* In-Ga-Zn oxide (amorphous, 2:1:1 metal atomic ratio), Ga atom (neighbours O at 1.80, 1.83, 1.86 and 1.87 Å; nearest metal Zn at 3.13 Å; 2.27 Å from the defect) at interstitial H (charge +1; as a hydroxyl; nearest metals Ga at 2.3 Å, In at 2.6 Å, In at 2.8 Å, Ga at 3.1 Å and In at 3.2 Å): DFT-r2SCAN (remark: not checked against measurements; a learned potential made the glass; includes a lasting rearrangement of the glass; without the cell's charged background, about 0.2 eV higher per unit of positive charge; with the core hole its sign may differ) initial-state gallium 1s core-electron binding energy minus its mean value in the film without defects -0.10 eV, initial-state ΔBE(Ga 1s) vs. the same atom without the defect 0.36 eV
* hydroxylated α-Al2O3(0001), with 15.3 bridging OH per nm², band of the symmetric C-H stretch of CH3 bonded to Si (3 modes per cell) at the reacting site before the step O-SiMe3* + Al2Me6 → O-Al2Me5* + SiMe4 (earlier: SiMe3(NMe2) binds at O-H and loses NMe2 as HNMe2), 1.4 nm² cell: r²SCAN+rVV10 (remark: such values missed their lab check in r2SCAN+rVV10) harmonic band position averaged over modes with intensities as weights 2998 cm-1, anharmonic vibrational frequency in the Morse approximation 2870 cm-1, harmonic frequency with H replaced by D 2154 cm-1
* Ga vacancy (V_Ga) near the heterojunction of pseudomorphic Al0.25Ga0.75N with GaN(0001), 6.2 Å into GaN from interface 1, Ga-face (0001) GaN against Al0.25Ga0.75N, site bonded to 4 N, EF at the GaN VBM, μ_Ga from α-Ga: HISS (remark: one site in one model; the defect moves or rebonds away from this site; a hybrid's energy for a metal is a doubtful reference; not checked against measurements) formation energy for a defect charge of +4 4.32 eV, formation energy for a defect charge of +3 5.01 eV, formation energy for a defect charge of +2 6.37 eV
* near-interface dangling-bond defect on a C atom bonded to three Si atoms, in SiO2 on the polar (0001)/(000-1) surfaces of 4H-SiC, 0.8 Å into the 4H-SiC from interface 2, the C face, (000-1), of 4H-SiC against SiO2, total charge 0, reaction: C-H + H2O → C-OH + H2: DFT-HSE06 (remark: one path at one site in one model; not checked against measurements) relative energy of the initial configuration (zero: neutral passivated defect alone + gaseous H2O) -0.11 eV, product-state energy referenced to the isolated neutral passivated defect and gaseous H2O 2.30 eV
* the gas-phase dissociation MoCl(NCMe)2⁺ (rearranged) → Mo(NCMe)2⁺ (rearranged) + Cl, NCMe: acetonitrile: ωB97M-V//ωB97X-D3(BJ) (remark: not checked against measurements) reaction energy for dissociation at 0 K 3.32 eV
* phosphosilicate glass with one P to eight Si (modelled as Si32P4O74), reaction P-O + H2S → P-SH + H-O of one molecule with one P-O bond, at one 1.56 Å bond picked as typical, with the attacked P bonded to 4 O, and the leaving O to 1 P and 1 Si at an angle of 153° to the bond: r²SCAN on r²SCAN+rVV10 geometries (remark: not checked against measurements; the glass is a bond-switching model) pre-reactive complex energy relative to the separated reactants (free molecule and empty glass) 0.65 eV
* initially bare cubic TaN(100), then modified (added F: 7.8 per nm²), recoil ejection of F from the surface, outermost F atom with 1 F-Ta bond to the surface, recoil along the outward surface normal, 0.77 nm² cell, 0 K: r²SCAN molecular dynamics (remark: not checked against measurements; r2SCAN probably overstates the slab's magnetism) min. recoil energy required for ejection 5.97 eV, ratio of the recoil energy threshold to the removal energy with atoms held fixed 0.99
* GaN(10-10), with one NH2 on each top Ga and one H on each top N, band of the N-H stretch of weakly hydrogen-bonded NH bonded to three Ga (one mode per cell) at the reacting site after the step N-H* + HfCl4 → N-HfCl3* + HCl, 1.0 nm² cell: DFT-PBEsol (remark: the product may have lower forms) harmonic frequency 3228 cm-1
* Cl-doped anatase TiO2 (I41/amd) with 3.12% of the O sites substituted (1.8×10²¹ cm⁻³), neutral-dopant supercell, cell held at the pristine r2SCAN lattice, mirror-only site symmetry, spin-orbit coupling omitted: HSE06 on r²SCAN geometries (remark: this method missed its lab check) optical mass for the same number of electrons added to the frozen bands of the undoped host 1.01 m₀, unscreened plasma frequency ħω_p (rigid-band model of the undoped host, same electron density) 1.58 eV
* SnSSe-on-PtSe2 bilayer, with the SnSSe layer ordered Se-Sn-S upward, going from AbC AcB to AbC BaC stacking by sliding, stacking written from the bottom layer up, anion sites capitalized, lattice mismatch fully accommodated by strain: DFT (LDA) (remark: not checked against measurements) in-plane lattice parameter a 3.687 Å
* polar orthorhombic (Pca21) Hf0.5Zr0.5O2 with Ti on 12.5% of the cation sites, (111) film, -2% biaxial strain, Hf14Zr14Ti4O64 SQS cell, single domain, axis 1 = long axis, axis 3 ∥ P (fluorite reference): r²SCAN+rVV10 (remark: not checked against measurements) piezoelectric stress coefficient e33 -2.06 C/m2, piezoelectric stress coefficient e31 -1.91 C/m2, piezoelectric stress coefficient e32 -2.11 C/m2, piezoelectric stress coefficient e15 -0.31 C/m2, piezoelectric stress coefficient e24 0.85 C/m2
* H interstitial near the HfO2/GaN(0001) interface, depth 2.4 Å in GaN from interface 2 (N-polar (000-1) GaN/HfO2), q = +1: bonded to 1 N, q = -1: bonded to 3 Ga: DFT-r2SCAN (remark: one site in one model; a metastable level in HSE06; the same calculation in HSE06 missed its lab check) defect transition level (0/-1) above EV of GaN 0.95 eV
* interstitial H near Si3N4-covered polar faces of GaN, depth 2.5 Å in GaN from interface 2 (N-polar (000-1) GaN/Si3N4), q = +1: bonded to 1 N, q = -1: bonded to 2 Ga: TASK (remark: one site in one model; the H stays a proton, with its electrons on the stack's own atoms; the same calculation in HSE06 missed its lab check) effective correlation energy U for defect charge q = 0 -1.03 eV
* α-cristobalite SiO2(101) with 4.9 Cl per nm² and adsorbed WF6, molecular adsorption, coverage 0.61 nm⁻²: r²SCAN+rVV10 nearest nonbonded approach of adsorbate W to surface Cl 4.04 Å, largest W-F bond length change upon adsorption 0.006 Å
* monoclinic HfO2 [P21/c], pair made of a Ca substitutional on Hf and the H interstitial (Ca_Hf–H_i), charge 0, spin 1/2, about C1 symmetry, nucleus: Hf with 7 O at 2.04 to 2.24 Å, 3.45 Å from the atom with the most spin, mean of 2 alike: DFT-HSE06 (remark: this charge is never the stable one) Voronoi spin population of the atom -0.003 electrons, d-orbital spin population in the atom's PAW sphere -0.004 electrons
* decomposition of adsorbed SiH3N(C(CH3)(NCH(CH3)2))(CH(CH3)2) to adsorbed SiH2N(C(CH3)(NCH(CH3)2))(CH(CH3)2) and an adsorbed hydrogen atom on the Co/Si-terminated (110) surface of CoSi2: r²SCAN+rVV10//rev-vdW-DF2 (remark: the same calculation in rev-vdW-DF2 missed its lab check; it probably has a faster way to split) ETS relative to the gas-phase reactant -0.32 eV